Computed values

According to DFT (r2SCAN), the Nb-Ru-In compound Nb₁₂RuIn₃ in Pmmm has a plasma frequency of 2.68 eV, a rms Fermi velocity of 2.52 ×10⁵ m/s, a resistivity times mean free path of 18.9 ×10⁻¹⁶ Ω m², a lowest plasma frequency of 2.46 eV, a highest plasma frequency of 3.03 eV and a resistivity times mean free path along best axis of 16.0 ×10⁻¹⁶ Ω m².
At the r2SCAN+rVV10 level, C₄O₄N₄Cl₂ in P2₁/c shows a nearest neighbours (O–N) of 1.21 Å, a nearest neighbours (C–N) of 1.31 Å and a nearest neighbours (C–Cl) of 1.69 Å.